Computed values

Task: estimate the hybrid DFT (HSE06) result for Zn₃Ag₄MgCa₂ (#115).
Answer: V/N 21.5 Å³/atom

Task: estimate the PET-MAD-S 1.6 (machine-learned potential) result for Al₂Ag₂SeS₃ (#5).
Answer: V/N 22.0 Å³/atom